First-principles data

(0001) face of hexagonal-phase La₂O₃ after hydroxylation, with OH at an areal density of 10.0 nm⁻², surface O atom (bonded to 3 La, and to Al of the adsorbate; 0.3 Å below the adsorbate-free surface's top heavy atom; one of 2 alike) beside the adsorbed product of the step O-H* + O-AlEt2* → (O)2AlEt* + C2H6 (earlier: AlEt3 monomer binds at O-H and loses Et as C2H6), coverage 0.83 per nm² by r2SCAN ΔSCF on r2SCAN+rVV10 geometries (remark: its lab check passed, but had no case like this; one of several forms of this termination; the surface is metastable, as it has a lower form; the substrate's O line converged slowly; the product may have lower forms; a little less sure, as it converged slowly) => ΔBE(O 1s) vs. the substrate peak 0.46 eV, relaxation contribution to the O 1s chemical shift with respect to the substrate peak 0.56 eV
bare monoclinic HfO2(-111), O atom (in C3H9OSi; bonded to Si, and to Hf of the surface) of reacted SiMe3(OH) (split into C3H9OSi (on Hf) and H (on O)), coverage 0.76 per nm² by PBEsol ΔSCF on r2SCAN+rVV10 geometries (remark: not checked against measurements; other products may be lower) => core-level O 1s binding-energy shift (relative to O bonded to H and Si in gaseous SiMe3(OH)) -2.81 eV
clean Co(0001), O atom (bonded to 2 H, and to Co of the surface) of intact adsorbed H2O, coverage 1.19 per nm² by r2SCAN ΔSCF on r2SCAN+rVV10 geometries (remark: not checked against measurements) => shift in O 1s core ionisation energy (binding energy plus adsorbate-free surface work function) relative to oxygen attached to 2 H in H₂O gas -1.62 eV, initial-state O 1s binding energy shift (vs. O bound to 2 H in gaseous H₂O, work function of the adsorbate-free surface added) 2.20 eV, final-state (FS) term of the O 1s CLS (ref. O bound to 2 H in H₂O gas, adsorbate-free surface WF added) -3.82 eV
amorphous In-Zn-O with In:Zn = 5:1, O atom (of a hydroxyl; neighbours In at 2.14 Å (which has 4 O), In at 2.20 Å (5 O), In at 2.58 Å (6 O); H at 1.002 Å; 1.0 Å from the defect) at an O vacancy holding two H (charge +2; as one H on metal and a hydroxyl; the missing O was bonded to 3 In; nearest metals In at 1.9 Å, In at 2.2 Å, In at 2.7 Å, In at 3.1 Å and In at 3.3 Å) by r2SCAN ΔSCF (remark: a learned potential made the glass; without the cell's charged background, about 0.2 eV higher per unit of positive charge) => ΔBE(O 1s) relative to the O mean in the defect-free film 1.33 eV